Calculated properties

According to PET-MAD-S 1.6 (machine-learned potential), HfZrNbN3 [I4mm] (+0.8% biaxial strain in the (001) plane) has a volume of 11.7 Å3/atom.